* TiNb2Mo(1 1 0) surface (Fm-3m, No. 225), 4.5 Å film: optB88-vdW (remark: doubtful: it includes the strain energy of another functional's geometry) surface energy 2.2 J/m2
* Pt5In2 (Cccm, No. 66): r2SCAN+SOC (remark: doubtful: it includes the strain energy of another functional's geometry) formation energy -0.4 eV/atom
* TiMo2TaSi4 (Pmm2, No. 25), neutral Si vacancy (V_Si) (next to 2 Mo, 6 Si, 2 Ta and 2 Ti), 32-atom cell, from the pure elements: PBEsol formation energy 2.3 eV
* Ba3LaSn2O9 (P-3m1, No. 164), In substitutional on Sn (In_Sn), 1 in 4: PBEsol substitution energy 2.5 eV